DFT results

r2SCAN+SOC predicts that La3N2S (P-3m1) has a density of states within about 0.2 eV of the Fermi level of 0.238 states/eV per atom.

DFT-r2SCAN predicts that the (11-20) surface of AuSn2Sb (R-3m) (8.4 Å film) has a density of states within about 0.2 eV of the Fermi level of 0.426 states/eV per atom.

DFT-PBEsol predicts that a (100)-oriented CaPd2SiP surface (I4mm) (film thickness 6.2 Å) has a density of states within about 0.2 eV of the Fermi level of 0.503 states/eV per atom.

PBEsol+D3 gives InBP2 (P3m1) a density of states within about 0.2 eV of the Fermi level of 0.136 states/eV per atom.

DFT (LDA) predicts that a sheet of Hf2VS4Te2 (C2/m) (2L) (remark: doubtful) has a density of states within about 0.2 eV of the Fermi level of 0.552 states/eV per atom.

DFT (LDA) gives a (101) film of Mg2Pt4Pd2B (~9 Å thick ({111} of the parent cubic lattice), outermost Mg replaced by Hg) (remark: doubtful) a density of states within about 0.2 eV of the Fermi level of 0.586 states/eV per atom.

rSCAN gives L12 Ag3In a density of states within about 0.2 eV of the Fermi level of 0.291 states/eV per atom and a mean Fermi velocity of 12.64 10⁵ m/s.

DFT-r2SCAN predicts that the (100) surface of YZrGe (I4/mmm) (8.2 Å film) has a density of states within about 0.2 eV of the Fermi level of 1.177 states/eV per atom.

DFT (LDA) gives a (010)-oriented HfTiMo2N4 surface (C2/m) (film thickness 4.3 Å) a density of states within about 0.2 eV of the Fermi level of 0.652 states/eV per atom.

HSEsol predicts that the (100) surface of Zr2PtSi2Ge (Pmn21) (4.0 Å film) has a density of states within about 0.2 eV of the Fermi level of 0.447 states/eV per atom.

DFT-PBEsol gives a (010)-oriented PdNiSn4 surface (P21/c) (film thickness 13.9 Å) (remark: doubtful) a density of states within about 0.2 eV of the Fermi level of 0.358 states/eV per atom.

DFT-HSE06 predicts that a (100)-oriented Hf2ZrO surface (Pnna) (film thickness 8.3 Å) has a density of states within about 0.2 eV of the Fermi level of 0.605 states/eV per atom.

optB88-vdW predicts that the (101) surface of Nb5Ir4Rh (P4/mmm) (11.2 Å film) has a density of states within about 0.2 eV of the Fermi level of 0.811 states/eV per atom.

DFT-HSE06 gives CaIrSn3 (I4mm) a density of states within about 0.2 eV of the Fermi level of 0.321 states/eV per atom.

DFT-r2SCAN gives a (100) film of AgCu7 (thickness of about 7 Å, with substitution of the outermost Ag by Rh) a density of states within about 0.2 eV of the Fermi level of 0.343 states/eV per atom.

DFT-PBEsol predicts that a (010)-oriented Zr2CrN3 surface (Immm) (film thickness 6.7 Å) has a density of states within about 0.2 eV of the Fermi level of 0.360 states/eV per atom, a spin polarisation near the Fermi level of -1.29 % and a largest spin moment on one atom of 2.522 μB.